First-principles data

[GLLB-SC] Rb2InGaAs2O [Cm, #8], at 1 GPa (remark: doubtful): harmonic average of the effective mass of holes over crystal directions = 0.446 m0